Simulation summary

Ru2YGeP (space group I4mm, tetragonal), Ni_Ru, 1 of 10 replaced by HSE -> average DOS within approximately ±0.4 eV of the Fermi level 0.275 states/eV per atom
ZrHfCN (space group P3m1, trigonal) by r2SCAN+SOC -> average DOS within approximately ±0.4 eV of the Fermi level 0.217 states/eV per atom